First-principles data

Task: estimate the r²SCAN result for monoclinic Ca4Ag5Au2 (P2/m, monoclinic).
Answer: interband ε2 at 0.5 eV 69, interband ε2 at 0.75 eV 25, interband ε2 at 1 eV 18, interband ε2 at 1.25 eV 18, interband ε2 at 1.5 eV 19 and interband ε2 at 2 eV 9.9

Q: What does r²SCAN give for Nb6VFe (I4/mmm)?
A: The per-atom electron population of the occupied Nb(4d) states is 4.3, the Nb 4d-band center vs. EF (occupied states) is -1.88 eV, the per-atom electron population of the occupied V(3d) states is 3.9, the V 3d-band center vs. EF (occupied states) is -1.37 eV, the per-atom electron population of the occupied Fe(3d) states is 6.7 and the Fe 3d-band center vs. EF (occupied states) is -2.07 eV.